With HSEsol, we obtain for KZnCoH6 (P312) a mean electron effective mass of 1.28 m_e.

Calculations on davemaoite (CaSiO3) (Pm-3m) (-0.75% equibiaxial strain in (001)) with AM05 yield a mean electron effective mass of 0.39 m_e.

With N12, we obtain for Al2Ti2O7 (Fd-3m) a mean electron effective mass of 0.45 m_e.

With DFT-HSE06, we obtain for ordered Mg0.5Hg0.5S (P21/m) a mean electron effective mass of 0.24 m_e.

Calculations on monoclinic AlNbO4 (C2/m) (-1.6% [010] uniaxial strain) with AM05 (remark: doubtful) yield a mean electron effective mass of 1.30 m_e.

Calculations on P4Se2S3 (C2/c) with r2SCAN+D3(BJ) yield a mean electron effective mass of 0.53 m_e.

With rev-vdW-DF2, we obtain for N2O (Pnma) (P = 4 GPa) a mean electron effective mass of 1.85 m_e.

Calculations on C2F3N (Cmc21) (P = 3 GPa) with DFT (LDA) yield a mean electron effective mass of 2.00 m_e.

Calculations on K2TeO2F4 (I4/m) (using the Rb2TeO2F4 cell parameters) with mBJ yield a mean electron effective mass of 2.86 m_e.

Calculations on MgCu2TiS4 (I-4) with DFT-PBEsol (remark: doubtful) yield a mean electron effective mass of 1.40 m_e.

With DFT-HSE06, we obtain for BaCF (C2/m) (under +3% shear between [100] and [010]) a mean electron effective mass of 0.86 m_e.

With DFT-PBEsol, we obtain for MgO (R3m) a mean electron effective mass of 0.33 m_e.

Calculations on YAuO2 (P63/mmc) (+1.5% [11-20] uniaxial strain) with SCAN yield a mean electron effective mass of 0.40 m_e.

With GLLB-SC, we obtain for chalcopyrite CuGaTe2 (I-42d) (+1.5% uniaxial strain along [100]) a mean electron effective mass of 0.07 m_e.

With r2SCAN+D4, we obtain for C2H6N10O2 (P-1) (-2% equibiaxial strain in (001)) a mean electron effective mass of 3.21 m_e.

Calculations on Sr2GeO4 (P21/c) with DFT-PBEsol yield a mean electron effective mass of 0.38 m_e.

Calculations on C4H12Cl2PtS2 (P21/c) with rVV10 yield a mean electron effective mass of 1.21 m_e.

With HSE06+D3, we obtain for C5H4N2O3Se2 (P-1) (at 2 GPa) a mean electron effective mass of 1.84 m_e.

With MS1, we obtain for ordered Ba0.75Sr0.25O (Amm2) a mean electron effective mass of 0.47 m_e.

Calculations on InPS (C2/m) with DFT (LDA) yield a mean electron effective mass of 0.23 m_e.

Calculations on Zr3Pt2NiSi3 (P3m1) (using the Ti3Pt2NiSi3 cell parameters) with TASK yield a mean electron effective mass of 1.09 m_e.

Calculations on Ca2LaPO6 (P21/c) with DFT-r2SCAN yield a mean electron effective mass of 1.05 m_e.

With DFT (LDA), we obtain for CdPbSSe (R3m) a mean electron effective mass of 0.54 m_e.

With DFT-PBEsol, we obtain for TiSn3O8 (Immm) ((001)-plane biaxial strain: +2%, cell clamped out of plane) a mean electron effective mass of 0.31 m_e.

Calculations on ordered In0.25Ga0.5Al0.25Sb (Aem2) with DFT-PBEsol (remark: doubtful: the gap is so narrow that the bands may be inverted) yield a mean electron effective mass of 0.02 m_e.

With DFT (LDA), we obtain for C18H24N2O4 (P-1) (P = 2 GPa) (remark: doubtful) a mean electron effective mass of 1.04 m_e.

With DFT-r2SCAN, we obtain for Bi3SbV4O16 (P2) (-1.6% equibiaxial strain in (100)) a mean electron effective mass of 1.52 m_e.

Calculations on Mg2VO3 (Immm) (+1% [010] uniaxial strain) with DFT-r2SCAN yield a mean electron effective mass of 0.38 m_e.

Calculations on Pb3SeO6 (R-3) (using the Ba3SeO6 cell parameters) with DFT-HSE06 yield a mean electron effective mass of 0.49 m_e.

Calculations on CoRhH6 (R-3) with DFT-r2SCAN (remark: doubtful) yield a mean electron effective mass of 0.76 m_e.

With rVV10, we obtain for C12H16Cl4N2O6Pt (P-1) (P = 4 GPa) a mean electron effective mass of 1.54 m_e.

With DFT-r2SCAN, we obtain for H8P2ClF (F-43m) a mean electron effective mass of 0.77 m_e.